First-principles data

* Zr4Ag [I4/mmm], (001) slab, 10.6 Å film: r²SCAN density of states within about 0.2 eV of the Fermi energy 0.972 states/eV per atom